the product complex of the gas-phase ligand exchange GaHF2 + BH3 → GaH2F + BH2F (singlet) was studied in ωB97X-D3(BJ), where its S − ΣS(free reactants) at 298 K, 1 bar equals -155.5 J/(mol K), its F–B bond length (additional bond between the reactants) equals 1.53 angstrom, its Mayer bond order of the additional F–B bond between the two reactants equals 0.65 and its Hirshfeld partial charge summed over the first reactant's atoms equals 0.15 e. the WO(C₂H₅)F₃···Al(C₂H₅)₂F product complex formed by gas-phase ligand exchange between WOF₄ and Al(C₂H₅)₃ (2S+1 = 1) was studied in ωB97X-D3(BJ), where its S − ΣS(free reactants) at 298 K, 1 bar equals -187.5 J/(mol K), its F–Al bond length (additional bond between the reactants) equals 1.87 angstrom, its Mayer bond order of the additional F–Al bond between the two reactants equals 0.51 and its Hirshfeld partial charge summed over the first reactant's atoms equals -0.10 e.